First-principles data

DyAu3Ga2 [P6/mmm] by PBEsol (remark: doubtful: the run may have ended in a false, metastable or unconverged electronic or spin state) -> D(E) averaged from about 0.2 eV below to about 0.2 eV above EF 2.474 states/eV per atom, electron spin polarization in an energy window around EF -82.40 %
LaAuN [P4/nmm] by optPBE-vdW -> D(E) averaged from about 0.2 eV below to about 0.2 eV above EF 0.300 states/eV per atom, GH 50.73 GPa, Young's modulus (Voigt–Reuss–Hill average) 131.4 GPa, elastic stiffness coefficient c11 177.4 GPa, elastic stiffness coefficient c12 80.84 GPa, elastic stiffness coefficient c13 67.75 GPa
Lu4CS3 [I4/mmm], lattice parameters set to Sc4CS3 values by LDA -> D(E) averaged from about 0.2 eV below to about 0.2 eV above EF 0.257 states/eV per atom
Cu2CdPbS2Se2 [Fmm2] by rMGGAC -> D(E) averaged from about 0.2 eV below to about 0.2 eV above EF 0.176 states/eV per atom
Ag3AsSe4 [P-43m], (111)-plane biaxial strain: -1.6% by r2SCAN -> D(E) averaged from about 0.2 eV below to about 0.2 eV above EF 0.356 states/eV per atom, strain energy 2.722 meV per atom, average in-plane stress (tensile positive) -1.028 GPa
NbRhIr2 [P4/mmm] by r2SCAN -> D(E) averaged from about 0.2 eV below to about 0.2 eV above EF 0.383 states/eV per atom, mean Fermi velocity ⟨vF⟩ 6.413 10⁵ m/s, intraband plasma frequency ωp (isotropic average) 5.644 eV, ħω_p,ab 5.739 eV, Drude plasma frequency for light polarized along c 5.449 eV, ρ × λ (directional average) 11.47 10⁻¹⁶ Ω m²
Sn2GeSi5 [P3m1] by r2SCAN -> D(E) averaged from about 0.2 eV below to about 0.2 eV above EF 0.059 states/eV per atom
Mn6N [P-31m], (0001) plane strained biaxially by +1.6%, remaining dimensions unchanged by HSE06 -> D(E) averaged from about 0.2 eV below to about 0.2 eV above EF 0.624 states/eV per atom, strain energy 10.75 meV per atom, average in-plane stress (tensile positive) 11.02 GPa